AlBN2 (P-6m2) by rSCAN (remark: doubtful: it includes the strain energy of another functional's geometry) → heat of formation -0.6 eV/atom